{"compound": "initial complex of Co(CH₂CHCH₂)(CO)₃ with Al(C₂H₅)₃ on the gas-phase ligand-exchange pathway to Co(C₂H₅)(CO)₃ + Al(CH₂CHCH₂)(C₂H₅)₂", "system": "multiplicity: singlet", "method": "ωB97X-D3(BJ)", "cobalt–carbon distance for the bond that the reaction cleaves [Å]": 2.01, "Mayer bond order of the Co–C bond broken in the reaction": 1.94, "aluminum–carbon distance for the bond that the reaction cleaves [Å]": 1.99, "Mayer bond order of the Al–C bond broken in the reaction": 1.02, "r(Co–C) for the bond made in the reaction [Å]": 3.77, "Co-C Mayer bond order (bond formed by the reaction)": 0.00}